Q: What does PET-OMAD-S (machine-learned potential) give for SrMg2AuGa [I4mm]?
A: The elastic tensor component C44 is 22.90 GPa, the ν_VRH is 0.344, the vL (polycrystal) is 3.431 km s⁻¹, the vt (polycrystal) is 1.673 km s⁻¹ and the ΘD (elastic) is 195.8 K.

Q: What does EAM (force field) give for CoPt4Pd [P4/mmm]?
A: The elastic tensor component C44 is 84.96 GPa, the ν_VRH is 0.383, the vL (polycrystal) is 4.361 km s⁻¹, the vt (polycrystal) is 1.899 km s⁻¹ and the ΘD (elastic) is 263.4 K.

Task: estimate the PET-OMat-S (machine-learned potential) result for Au3Cu2Zn3 [P-62m].
Answer: elastic tensor component C44 38.85 GPa, ν_VRH 0.360, vL (polycrystal) 3.612 km s⁻¹, vt (polycrystal) 1.690 km s⁻¹ and ΘD (elastic) 225.4 K

Q: What does PET-OMat-S (machine-learned potential) give for V2MoGe2 [P4/mbm]?
A: The elastic tensor component C44 is 91.74 GPa, the ν_VRH is 0.325, the vL (polycrystal) is 5.824 km s⁻¹, the vt (polycrystal) is 2.965 km s⁻¹ and the ΘD (elastic) is 404.5 K.

When SrTiO3 (Pm-3m) is measured, the Poisson's ratio is 0.23 and the Debye temperature is 433 K (oxygen-deficient, n-type). When SrTiO3 (perovskite, Pm-3m) is measured, the longitudinal speed of sound is 8.029 km/s (298 K, Hill average of single-crystal elastic constants, ultrasonic pulse) and the transverse speed of sound is 4.77 km/s (isotropic aggregate value).
Q: What does PBEsol give for SrTiO3 [R3m]?
A: The elastic tensor component C44 is 48.60 GPa, the ν_VRH is 0.309, the vL (polycrystal) is 6.966 km s⁻¹, the vt (polycrystal) is 3.663 km s⁻¹ and the ΘD (elastic) is 535.5 K.

Q: What does PET-OMAD-S (machine-learned potential) give for Pd8In [I4/mmm]?
A: The elastic tensor component C44 is 72.79 GPa, the ν_VRH is 0.383, the vL (polycrystal) is 4.525 km s⁻¹, the vt (polycrystal) is 1.972 km s⁻¹ and the ΘD (elastic) is 268.8 K.

Q: What does PET-OMat-S+D3(BJ) (machine-learned potential) give for Al2AsSb [P3m1]?
A: The elastic tensor component C44 is 26.25 GPa, the ν_VRH is 0.283, the Vickers hardness predicted by an empirical model is 4.716 GPa, the vL (polycrystal) is 5.067 km s⁻¹, the vt (polycrystal) is 2.787 km s⁻¹ and the ΘD (elastic) is 312.7 K.

Task: estimate the PET-OMAD-S (machine-learned potential) result for YTiNbIr2 [I-4m2].
Answer: elastic tensor component C44 35.86 GPa, ν_VRH 0.371, vL (polycrystal) 4.553 km s⁻¹, vt (polycrystal) 2.061 km s⁻¹ and ΘD (elastic) 257.6 K